DFT results

V2Re [I4/mmm] / r²SCAN / volume: 13.6 Å³/atom